monoclinic BaTa₂Se₅S (Cm) / HSE06 (remark: doubtful: the cell and its end members may not have kept one structure) / energy of mixing from BaTa2S6 and BaTa2Se6 in the C2/m structure 8.998 meV/atom
BaTa2Se3S3 (Cm) / optB88-vdW (remark: doubtful: it includes the strain energy of another functional's geometry) / energy of mixing from BaTa2S6 and BaTa2Se6 in the C2/m structure -23.00 meV/atom